Simulation summary

Calculations on an O atom (bonded to 2 In and 2 Zn; 2.98 Å from the defect) at an O vacancy holding two H (charge 0; as two H on metals; the missing O was bonded to 2 In, 1 Ga and 1 Zn; nearest metals Ga at 1.7 Å, Zn at 2.0 Å, In at 2.2 Å, In at 2.6 Å and Zn at 3.3 Å) in amorphous InGaZnO4 (cooled at 3 K/ps) with HSE06 on r2SCAN geometries (remark: such values missed their lab check; a learned potential made the glass) yield a C_Q (e²qQ/h) of ¹⁷O of -1.77 MHz.